DFT results

[r2SCAN] trigonal Rh7Ni2 [P-31m]: formation energy per atom = 0.04 eV atom⁻¹
[LDA] orthorhombic Pt5Zn3 [Cmmm] (remark: doubtful: it includes the strain energy of another functional's geometry): formation energy per atom = -0.42 eV atom⁻¹
[MACE-MPA-0 (machine-learned potential)] orthorhombic SrAg3 [Pnma]: formation energy per atom = -0.23 eV atom⁻¹
[RPA@r2SCAN] tetragonal HfAuAg [I4mm]: formation energy per atom = -0.27 eV atom⁻¹
[RPA@r2SCAN] orthorhombic NaHSe (sodium hydrogen selenide) [Ama2] (remark: doubtful: it includes the strain energy of another functional's geometry): formation energy per atom = -0.71 eV atom⁻¹ [experiment: NaHSe (phase not stated): formation enthalpy = -0.402 eV/atom (298 K)]
[RPA@r2SCAN] monoclinic Sr2SiH8 [C2/m]: formation energy per atom = -0.27 eV atom⁻¹
[PBEsol] Fe7Sn [I4/mmm]: formation energy per atom = 0.03 eV atom⁻¹
[BLYP] orthorhombic Pt5Rh2Al7 [Cmmm] (remark: doubtful: it includes the strain energy of another functional's geometry): formation energy per atom = -0.91 eV atom⁻¹